Calculated properties

tetragonal Ba2MgRh4Sn3 [No. 115] by r2SCAN meta-GGA → Sn 5p PDOS per atom integrated over occupied states 2.9, EF-referenced center of mass of the occupied Sn 5p partial DOS -2.90 eV
trigonal LiMnPuO6 [No. 163] by r2SCAN+U → Mn 3d PDOS per atom integrated over occupied states 4.8, Mn 3d-band center vs. VBM (occupied states) -3.87 eV, Pu 6d PDOS per atom integrated over occupied states 1.5, Pu 6d-band center vs. VBM (occupied states) -3.85 eV, Pu 5f PDOS per atom integrated over occupied states 4.7, Pu 5f-band center vs. VBM (occupied states) -2.06 eV
monoclinic YIn5I8 [No. 5] by r2SCAN+rVV10 → Y 4d PDOS per atom integrated over occupied states 1.7, In 5s PDOS per atom integrated over occupied states 1.9, In 5s-band center vs. VBM (occupied states) -2.98 eV, In 5p PDOS per atom integrated over occupied states 1.0, I 5p PDOS per atom integrated over occupied states 5.2, I 5p-band center vs. VBM (occupied states) -2.40 eV
tetragonal Ce2Pd2Cd [No. 127] by r2SCAN meta-GGA → Ce 5d PDOS per atom integrated over occupied states 2.3, EF-referenced center of mass of the occupied Ce 5d partial DOS -2.20 eV, Ce 4f PDOS per atom integrated over occupied states 1.2, EF-referenced center of mass of the occupied Ce 4f partial DOS -0.35 eV, Pd 4d PDOS per atom integrated over occupied states 9.2, EF-referenced center of mass of the occupied Pd 4d partial DOS -3.43 eV
tetragonal Cs3VOF5 [No. 107] by r2SCAN+U → Cs 5p PDOS per atom integrated over occupied states 5.9, Cs 5p-band center vs. VBM (occupied states) -7.86 eV, V 3d PDOS per atom integrated over occupied states 2.9, V 3d-band center vs. VBM (occupied states) -3.33 eV, O 2p PDOS per atom integrated over occupied states 4.8, O 2p-band center vs. VBM (occupied states) -2.95 eV
orthorhombic Mg5Cu6Zn [No. 71] by r2SCAN meta-GGA → Cu 3d PDOS per atom integrated over occupied states 9.9, EF-referenced center of mass of the occupied Cu 3d partial DOS -3.24 eV, Zn 3d PDOS per atom integrated over occupied states 10, EF-referenced center of mass of the occupied Zn 3d partial DOS -7.52 eV
tetragonal BaIr2Zn2 [No. 139] by r2SCAN meta-GGA → Ba 5p PDOS per atom integrated over occupied states 6.0, EF-referenced center of mass of the occupied Ba 5p partial DOS -12.72 eV, Ir 5d PDOS per atom integrated over occupied states 8.4, EF-referenced center of mass of the occupied Ir 5d partial DOS -2.21 eV, Zn 3d PDOS per atom integrated over occupied states 10, EF-referenced center of mass of the occupied Zn 3d partial DOS -6.86 eV
orthorhombic MnPt14Ga [No. 38] by r2SCAN meta-GGA → Ga 4p PDOS per atom integrated over occupied states 2.3, EF-referenced center of mass of the occupied Ga 4p partial DOS -4.78 eV